Within PBEsol on HSE06 geometries, the point defect Scᵢ in diamond cubic Si (charge +2, spin 1/2, about C3v symmetry, nucleus: Sc with 10 Si at 2.49 to 2.83 Å, part of the defect and with the most spin) (remark: not checked against measurements) is found to have a ⁴⁵Sc quadrupolar coupling constant CQ of 4.90 MHz.